α-cristobalite SiO2(101) with 4.9 Si-CH3 per nm², etch step (*O)3Si(CH3) + HF(g) → (*O)2SiF(CH3) + *OH (HF breaking the Si-O back bond), 1.63 nm² cell by rev-vdW-DF2//r2SCAN+rVV10 (remark: r2SCAN+rVV10 missed its lab check on barriers; a higher saddle may lie on the way; the saddle covers only a later part of the step; the saddle covers only part of the step) → reverse activation energy 0.28 eV